rev-vdW-DF2 gives Hg3TeF6 (P1) a calculated bandgap energy of 1.6 eV.

r2SCAN+rVV10 gives Mg2Hg3(AsO4)2 (P-1) an enthalpy of formation of -1.6 eV atom⁻¹.

r2SCAN+rVV10, averaged at 300 K predicts that the manganese chloride Mn3Cl8 (P2) has an average hole effective mass of 2.44 m0.

r²SCAN gives the niobium boride Nb4B7 (P-6m2) an enthalpy of formation of -0.8 eV atom⁻¹.

r2SCAN+D4 predicts that PtGeTe (P213) has a cell volume per atom of 21 A^3/atom.

r²SCAN gives the potassium iron palladium oxide KFePdO4 (P2/m) (remark: or more) a largest principal value of the conduction-band effective mass tensor of 50 m0.

r2SCAN, of the electrons alone, at long wavelengths gives Tl(CN)2 (I41/a) a refractive index of 1.634 and a double refraction of 0.006.

r2SCAN+U predicts that Sr2CoSbO6 (P-1) has a net spin moment of 0.0 Bohr magnetons per atom.